[SOGGA] BaAl₂Si₂ (No. 139), (1 0 1) surface, 4.0-Å-thick slab: surface energy γ = 1.1 J/m^2
[PET-OMat-S (machine-learned potential)] Ti₃Pd₂ (No. 123), (1 0 1) surface, 8.4-Å-thick slab: surface energy γ = 1.8 J/m^2
[AM05] NiAu₄Cu₅ (No. 123), (1 1 0) surface, 6.2-Å-thick slab (remark: doubtful: it includes the strain energy of another functional's geometry): surface energy γ = 1.8 J/m^2
[PBEsol] HfNbSn (No. 139), (1 0 0) surface, 6.0-Å-thick slab: surface energy γ = 2.1 J/m^2